First-principles data

PBEsol on rescaled r2SCAN geometries run on ruthenium monoaluminide (RuAl) [Pm-3m, #221], unsupported nanowire of diameter 0.8 nm with its axis along [110], made, 16-atom Al8Ru8 repeat unit, axial transport at 300 K (remark: not checked against measurements) finished: ballistic Landauer conductance = 7.03 G₀, area-normalized ballistic conductance = 1.09 ×10¹⁵ S/m², area-normalized ballistic conductance relative to bulk = 0.793, conductivity normalised by its bulk value at the same constant τ = 0.530, G↑/(G↑ + G↓) in the ballistic limit (↑ = majority spin) = 45 %